Task: estimate the DFT (r2SCAN) result for tetragonal Pd5AuIn4 in P4/mmm.
Answer: elastic constant (C11) 150 GPa, elastic constant (C12) 135 GPa, elastic constant (C13) 132 GPa, elastic constant (C33) 162 GPa, elastic constant (C44) 59.7 GPa and elastic constant (C66) 67.4 GPa

Q: What does DFT (r2SCAN) give for monoclinic RbC3O3 in C2/m?
A: The elastic constant (C11) is 44.7 GPa, the elastic constant (C12) is 25.7 GPa, the elastic constant (C13) is 18.0 GPa, the elastic constant (C22) is 96.8 GPa, the elastic constant (C23) is 9.6 GPa and the elastic constant (C33) is 22.8 GPa.

Q: What does DFT (r2SCAN) give for orthorhombic SrScNi10 in Pmmm?
A: The elastic constant (C11) is 293 GPa, the elastic constant (C12) is 99.8 GPa, the elastic constant (C13) is 85.6 GPa, the elastic constant (C22) is 225 GPa, the elastic constant (C23) is 102 GPa and the elastic constant (C33) is 221 GPa.

Task: estimate the DFT (r2SCAN) result for monoclinic La2IrAu in P21/m.
Answer: elastic constant (C44) 26.5 GPa, elastic constant (C55) 14.4 GPa, elastic constant (C66) 24.5 GPa, elastic constant (C15) 4.7 GPa, elastic constant (C25) -0.3 GPa and elastic constant (C35) -8.4 GPa

Q: What does DFT (r2SCAN) give for orthorhombic MnFe5Al6 in Cmmm?
A: The elastic constant (C44) is 104 GPa, the elastic constant (C55) is 104 GPa and the elastic constant (C66) is 163 GPa.

Task: estimate the DFT (r2SCAN) result for orthorhombic CaTi2SnO6 in Amm2.
Answer: elastic constant (C44) 42.5 GPa, elastic constant (C55) 54.6 GPa and elastic constant (C66) 100 GPa

Task: estimate the r2SCAN+U result for triclinic CaCr2(P2O7)2 in P1.
Answer: elastic constant (C44) 46.9 GPa, elastic constant (C55) 66.5 GPa, elastic constant (C66) 40.8 GPa, elastic constant (C14) -4.2 GPa, elastic constant (C15) 1.7 GPa and elastic constant (C16) 7.7 GPa

Q: What does DFT (r2SCAN) give for tetragonal MgRuSn in P4/nmm?
A: The elastic constant (C11) is 152 GPa, the elastic constant (C12) is 31.5 GPa, the elastic constant (C13) is 55.0 GPa, the elastic constant (C33) is 142 GPa, the elastic constant (C44) is 18.1 GPa and the elastic constant (C66) is 58.8 GPa.